compound  symmetry  case  method  S–Si interatomic distance (4 closest Si neighbours) [Å]  harmonic sulfur–silicon stretch constant for the 4 closest silicon atoms [eV/Å²]
3C-silicon carbide  F-43m, #216  S substituting for C, charge +1, 1 unpaired electron  PBEsol  2.20  7.5